First-principles data

Bi2Ge3S6 [R3m] / HSE06 + spin-orbit coupling / a-axis electrical conductivity per relaxation time σ/τ of the undoped material at 300 K 56 ×10¹⁸ per Ω m s / a-axis electrical conductivity per relaxation time σ/τ of the undoped material at 600 K 54 ×10¹⁸ per Ω m s / a-axis electrical conductivity per relaxation time σ/τ of the undoped material at 900 K 52 ×10¹⁸ per Ω m s
KCuZrS3 [Cmcm] / HSE06 + spin-orbit coupling / intrinsic Seebeck coefficient at 900 K with DOS scattering 461 μV K⁻¹
ordered Cd0.5Zn0.5Te [P-4m2] / HSE06 + spin-orbit coupling / intrinsic Seebeck coefficient at 900 K with DOS scattering -852 μV K⁻¹
3R-MoSe2 / r2SCAN+rVV10 and r2SCAN / average ħω_LO 37 meV
ordered Cd0.875Zn0.125Te [F-43m] / r2SCAN+rVV10 (remark: without LO-TO splitting) / ω_max(Γ) 158 cm^-1
ordered BaSe1.5S0.5 [P1], p-type carriers / r2SCAN + spin-orbit coupling (remark: The undoped crystal's own electrons and holes change the coefficient by 10 μV/K or more up to 10¹⁹ per cm³ at 900 K, and the second set's often at heavier doping and lower temperature too. Those values, of which some even have their sign reversed, hang on the gap, and on giving electrons and holes the same relaxation time. r2SCAN usually makes a gap too narrow. HSE06 gives these bands a gap of 1.67 eV) / absolute Seebeck coefficient S(T = 300 K) at doping level N = 1e+18 cm⁻³ 586 μV K⁻¹ / absolute Seebeck coefficient S(T = 300 K) at doping level N = 1e+19 cm⁻³ 388 μV K⁻¹ / absolute Seebeck coefficient S(T = 300 K) at doping level N = 1e+20 cm⁻³ 197 μV K⁻¹ / absolute Seebeck coefficient S(T = 300 K) at doping level N = 1e+21 cm⁻³ 49 μV K⁻¹
BaSb2O4 [C2/m], at 300 K / r2SCAN+rVV10 / median heat-carrier speed in the least thermally conductive direction 1.3 km s⁻¹ / median τ of heat-carrying phonons along the direction of lowest κ 20 ps
SrYF5 [C2/c] / r2SCAN meta-GGA / electron–LO-phonon coupling constant αe 7.02 / hole Fröhlich coupling constant 12.0 / average ħω_LO 39 meV